FeLi2O8P2Zn [#11] by r²SCAN+U → net magnetization 0.00 μ_B/atom